DFT results

| Formula | Case | Method | Remark | Result |
|---|---|---|---|---|
| α-cristobalite SiO2(101) with 4.9 single silanols per nm² | reaction O-AlMeCl* + H2O → O-AlMe(OH)* + HCl (co-reactant's ligand exchange; following O-H* + AlMe2Cl → O-AlMeCl* + CH4; the grafted Al is bonded to one O and one OH of the surface), 1.63 nm² cell | r²SCAN+rVV10 | - | newly formed Al–O bond distance in the final state 1.74 Å |
| amorphous Ga-Zn-O with Ga:Zn = 2:1 | metal with a share of the trapped electrons at interstitial H (charge -1; with two electrons trapped on metals) | LAK ΔSCF on r²SCAN geometries | not checked against measurements; a learned potential made the glass; without the cell's charged background, about 0.2 eV higher per unit of positive charge; some sites aren't minima in HSE06; most sites include a lasting rearrangement of the glass | Ga 2p core-level shift (CLS) averaged over 39 Ga sites and referenced to the mean Ga binding energy in the defect-free film -0.51 eV; lower end of the range of Ga 2p binding-energy shifts ΔE_b at 39 Ga sites (zero at the Ga mean of the film without defects) -1.07 eV; Ga 2p core-level shift (CLS) from the mean Ga 2p BE of the defect-free film, maximum across the 39 sites that are Ga 0.05 eV; mean shift in Ga 2p core-electron binding energy (ΔCEBE) across the 34 sites whose first coordination shell is 3 O, measured from the Ga average in the defect-free film -0.53 eV; mean shift in Ga 2p core-electron binding energy (ΔCEBE) across the 3 sites whose first coordination shell is 4 O, measured from the Ga average in the defect-free film -0.41 eV |
| gas-phase dissociative ionization e⁻ + MnCp(CO)(PH3) → Mn(CO)(PH3) + Cp⁺ + 2 e⁻ | - | r²SCAN-D4//ωB97X-D3(BJ) | not checked against measurements; a ground state's spin is unsure | minimum energy thermochemically required for the reaction at 0 K 11.84 eV |
| N on O's site with added H near the interface of amorphous SiO2 on β-Ga2O3(-201) | β-Ga2O3, 3.1 Å from interface 1 | HSE06 | one site in one model; the passivant doesn't stay bonded at the defect | total spin magnetic moment (q = +1) 1 μ_B; largest atomic Hirshfeld spin population, on N, charge state +1 0.79 μ_B |